Crystal	Symmetry	Case	Theory	Remark	Result
trigonal W2C	P-31m, no. 162	diffusion of interstitial Ge	r²SCAN	not checked against measurements	in-plane migration barrier, (001) plane 0.83 eV; Em (3D) 2.38 eV; solution energy at the highest saddle point, relative to bulk Ge 6.11 eV
cubic Mo	Im-3m, no. 229	Ir diffusing by the vacancy mechanism, replacing molybdenum, with a molybdenum-site vacancy as its partner	r²SCAN	not checked against measurements	Em (3D) 1.30 eV; peak energy of the highest impurity–vacancy exchange step, measured from the most strongly bound impurity–vacancy pair 1.17 eV; vacancy–solute binding energy, positive for attraction 0.61 eV
V2N	P-31m	Zn migration by the interstitial mechanism	r²SCAN	not checked against measurements	in-plane migration barrier, (001) plane 1.43 eV; Em (3D) 2.60 eV; solution energy at the highest saddle point, relative to bulk Zn 6.65 eV
cubic ScAl	Pm-3m, no. 221	Li diffusing by the vacancy mechanism, replacing scandium, with a scandium-site vacancy as its partner	optB86b-vdW on r2SCAN geometries	not checked against measurements; the whole cell distorts, so it may depend on the cell's size; an upper bound; activation energies built on it missed their lab check	Em (3D) 1.67 eV; peak energy of the highest impurity–vacancy exchange step, measured from the most strongly bound impurity–vacancy pair 1.14 eV
Nb4N3	I4/mmm	Zn migration by the interstitial mechanism	r²SCAN	not checked against measurements; a lower path may be missing	in-plane migration barrier, (001) plane 3.52 eV; upper-bound activation energy for migration in three dimensions 4.45 eV; solution energy at the highest saddle point, relative to bulk Zn 7.27 eV
VN	P-6m2	Pd migration by the vacancy mechanism, on V's site, paired with a vacancy of V	r²SCAN	not checked against measurements; a structure wasn't relaxed in its final electronic state; activation energies built on it missed their lab check	in-plane migration barrier, (001) plane 3.09 eV; upper-bound activation energy for migration in three dimensions 3.14 eV
diffusion of the pair of substitutional S and a vacancy on Si sites along the coincidence interface of tetragonal MoSi2(110) with N-terminated WC-type TaN(0001)	-	matched at 4:9 surface cells, rotated by 0.1°, TaN strained by 2.8% and 2.5%	r²SCAN	this method missed its lab check; an idealized interface	Em along [-111] 2.37 eV; migration barrier in the plane, perpendicular to [-111] 2.37 eV; migration barrier along the easiest direction, referenced to bulk 1.22 eV; migration barrier in the easiest direction minus the bulk's, plus the segregation energy -0.16 eV
rutile GeO2	-	diffusion of interstitial Cr, path: the lowest for long-range travel along one line, charge +3	r²SCAN	not checked against measurements	migration energy barrier 1.73 eV
orthorhombic Mo2C	Pbcn, no. 60	diffusion of interstitial Cr, axes a < c < b	r²SCAN	not checked against measurements	Em along [001] 0.87 eV; Em (3D) 1.22 eV; solution energy at the highest saddle point, relative to bulk Cr 5.35 eV
hexagonal MoP	P-6m2, no. 187	Pt diffusing by the vacancy mechanism, replacing phosphorus, with a phosphorus-site vacancy as its partner	PBEsol on r2SCAN geometries	not checked against measurements; activation energies built on it missed their lab check	in-plane migration barrier, (001) plane 1.71 eV; upper-bound activation energy for migration in three dimensions 3.92 eV; peak energy of the highest impurity–vacancy exchange step, measured from the most strongly bound impurity–vacancy pair 1.44 eV
cubic RuTi	Pm-3m, no. 221	Ga diffusing by the vacancy mechanism, replacing titanium, with a titanium-site vacancy as its partner	RPBE on r2SCAN geometries	not checked against measurements; an upper bound; activation energies built on it missed their lab check	Em (3D) 2.47 eV; peak energy of the highest impurity–vacancy exchange step, measured from the most strongly bound impurity–vacancy pair 1.78 eV
diffusion of the O vacancy along the (100) twin boundary in monoclinic HfO2	-	charge 0	PBEsol	the same calculation in r2SCAN missed its lab check	Em along [010] 2.28 eV
rhombohedral LaAlO3	R-3c	Sb migration by the interstitial mechanism, path: the lowest for long-range travel, charge +3	r²SCAN	an unconfirmed saddle; not checked against measurements	migration energy barrier 1.79 eV
MoC	P-6m2	Bi migration by the vacancy mechanism, on C's site, paired with a vacancy of C	r²SCAN	not checked against measurements; activation energies built on it missed their lab check	in-plane migration barrier, (001) plane 3.77 eV; upper-bound activation energy for migration in three dimensions 4.75 eV; peak energy of the highest impurity–vacancy exchange step, measured from the most strongly bound impurity–vacancy pair 3.77 eV
cubic Nb	Im-3m, no. 229	Cd diffusing by the vacancy mechanism, replacing niobium, with a niobium-site vacancy as its partner	r²SCAN	not checked against measurements	Em (3D) 0.67 eV; peak energy of the highest impurity–vacancy exchange step, measured from the most strongly bound impurity–vacancy pair 0.66 eV; vacancy–solute binding energy, positive for attraction 0.19 eV
Mo3Al	Pm-3n	Pt migration by the vacancy mechanism, on Mo's site, paired with a vacancy of Mo	r²SCAN	not checked against measurements; an upper bound; activation energies built on it missed their lab check	Em along [010] 3.47 eV; upper-bound activation energy for migration in three dimensions 3.79 eV; peak energy of the highest impurity–vacancy exchange step, measured from the most strongly bound impurity–vacancy pair 2.74 eV